Simulation summary

bare anatase TiO2(101), ordered monolayer of the thiol C8H18S (R-SH → RS* + H*, R = octyl, H* on a surface anion), 2.58 molecules per nm², 1 per cell; rev-vdW-DF2 (remark: this kind of calculation missed its lab check; protons moved, so the layer isn't quite the equation's product); monolayer thickness (from the uncoated surface's top atom to the molecules', not counting H): 6.3 Å
clean Ir(111), ordered monolayer of the carboxylic acid C19H38O2 (R-COOH → RCOO* + ½ H2, R = octadecyl), molecules packed at 3.93 per nm², 1 to a cell; rev-vdW-DF2 (remark: this kind of calculation missed its lab check); monolayer thickness (from the uncoated surface's top atom to the molecules', not counting H): 18.8 Å
clean Cu(100), ordered monolayer of the phosphonic acid C6H7O3P (R-PO(OH)2 → RPO3H* + ½ H2, R = phenyl), molecules packed at 5.26 per nm², 2 to a cell; rev-vdW-DF2 (remark: this kind of calculation missed its lab check; a proton has passed between the heads, so the equation gives their average form); monolayer thickness (from the uncoated surface's top atom to the molecules', not counting H): 7.2 Å
clean Ru(0001), ordered monolayer of the phosphonic acid C12H11O3P (R-PO(OH)2 → RPO3H* + ½ H2, R = biphenyl-4-yl), molecules packed at 4.54 per nm², 2 to a cell; rev-vdW-DF2 (remark: this kind of calculation missed its lab check); monolayer thickness (from the uncoated surface's top atom to the molecules', not counting H): 11.5 Å
clean Pt(111), ordered monolayer of the thiol C4H10S (R-SH → RS* + ½ H2, R = butyl), molecules packed at 4.28 per nm², 2 to a cell; rev-vdW-DF2 (remark: this kind of calculation missed its lab check); monolayer thickness (from the uncoated surface's top atom to the molecules', not counting H): 5.8 Å
clean Co(0001), ordered monolayer of the thiol C8H18S (R-SH → RS* + ½ H2, R = octyl), molecules packed at 5.44 per nm², 2 to a cell; rev-vdW-DF2 (remark: this kind of calculation missed its lab check); monolayer thickness (from the uncoated surface's top atom to the molecules', not counting H): 11.3 Å
hydroxyl-terminated α-Al₂O₃(0001) (bridging OH, 15.3 nm⁻²), ordered monolayer of the aminosilane C14H16F17NSi (O-H* + R-SiMe2(NMe2) → O-SiMe2R* + HNMe2, R = 1H,1H,2H,2H-perfluorodecyl), molecules packed at 2.56 per nm², 2 to a cell; rev-vdW-DF2 (remark: this kind of calculation missed its lab check); monolayer thickness (from the uncoated surface's top atom to the molecules', not counting H): 12.4 Å
clean Mo(110), ordered monolayer of the alkyne C14H26 (R-C≡CH → RCC* + ½ H2, R = dodecyl), molecules packed at 4.09 per nm², 2 to a cell; rev-vdW-DF2 (remark: this kind of calculation missed its lab check); monolayer thickness (from the uncoated surface's top atom to the molecules', not counting H): 13.2 Å
clean W(110), ordered monolayer of the carboxylic acid C11H5F17O2 (R-COOH → RCOO* + ½ H2, R = 1H,1H,2H,2H-perfluorodecyl), molecules packed at 3.54 per nm², 1 to a cell; rev-vdW-DF2 (remark: this kind of calculation missed its lab check; a carboxylate has bent over, and binds through its carbon too); monolayer thickness (from the uncoated surface's top atom to the molecules', not counting H): 15.5 Å
clean (001) surface of monoclinic WO₃, ordered monolayer of the carboxylic acid C12H24O2 (R-COOH → RCOO* + H*, R = undecyl, H* on a surface anion), molecules packed at 3.69 per nm², 2 to a cell; rev-vdW-DF2 (remark: this kind of calculation missed its lab check; protons moved, so the layer isn't quite the equation's product); monolayer thickness (from the uncoated surface's top atom to the molecules', not counting H): 9.9 Å
α-quartz SiO2(0001) with 9.7 geminal silanols per nm², ordered monolayer of the silanetriol C2H8O3Si (O-H* + R-Si(OH)3 → O-Si(OH)2R* + H2O, R = ethyl), 3.25 molecules per nm², 2 per cell; rev-vdW-DF2 (remark: this kind of calculation missed its lab check; the silanes aren't cross-linked); monolayer thickness (from the uncoated surface's top atom to the molecules', not counting H): 4.5 Å
clean (100) facet of TiN, ordered monolayer of the phosphonic acid C18H39O3P (R-PO(OH)2 → RPO3* + H2, R = octadecyl), molecules packed at 3.74 per nm², 1 to a cell; rev-vdW-DF2 (remark: this kind of calculation missed its lab check); monolayer thickness (from the uncoated surface's top atom to the molecules', not counting H): 18.4 Å
clean (001) surface of monoclinic HfO₂, ordered monolayer of the alcohol C18H38O (R-OH → RO* + H*, R = octadecyl, H* on a surface anion), molecules packed at 3.79 per nm², 1 to a cell; rev-vdW-DF2 (remark: this kind of calculation missed its lab check); monolayer thickness (from the uncoated surface's top atom to the molecules', not counting H): 16.0 Å
clean Ta(110), ordered monolayer of the thiol C12H26S (R-SH → RS* + ½ H2, R = dodecyl), molecules packed at 4.35 per nm², 1 to a cell; rev-vdW-DF2 (remark: this kind of calculation missed its lab check); monolayer thickness (from the uncoated surface's top atom to the molecules', not counting H): 14.4 Å
H-terminated Si(100)-(2×1) (one H per dimer atom), ordered monolayer of the alkyne C12H5F17 (Si-H* + R-C≡CH → Si-CH=CHR*, R = 1H,1H,2H,2H-perfluorodecyl), molecules packed at 2.26 per nm², 2 to a cell; rev-vdW-DF2 (remark: this kind of calculation missed its lab check); monolayer thickness (from the uncoated surface's top atom to the molecules', not counting H): 11.5 Å
bare wurtzite ZnO(10-10), ordered monolayer of the phosphonic acid C18H39O3P (R-PO(OH)2 → RPO3H* + H*, R = octadecyl, H* on a surface anion), molecules packed at 3.98 per nm², 2 to a cell; rev-vdW-DF2 (remark: this kind of calculation missed its lab check; a proton has passed between the heads, so the equation gives their average form); monolayer thickness (from the uncoated surface's top atom to the molecules', not counting H): 19.2 Å
clean (1̄11) surface of monoclinic ZrO₂, ordered monolayer of the carboxylic acid C11H5F17O2 (R-COOH → RCOO* + H*, R = 1H,1H,2H,2H-perfluorodecyl, H* on a surface anion), molecules packed at 3.38 per nm², 3 to a cell; rev-vdW-DF2 (remark: this kind of calculation missed its lab check); monolayer thickness (from the uncoated surface's top atom to the molecules', not counting H): 13.4 Å
clean (111) facet of Cu₂O, ordered monolayer of the thiol C12H23F3S (R-SH → RS* + H*, R = 12,12,12-trifluorododecyl, H* on a surface anion), molecules packed at 3.23 per nm², 1 to a cell; rev-vdW-DF2 (remark: this kind of calculation missed its lab check; a non-stoichiometric surface may be more stable; includes a rearrangement of the surface); monolayer thickness (from the uncoated surface's top atom to the molecules', not counting H): 12.2 Å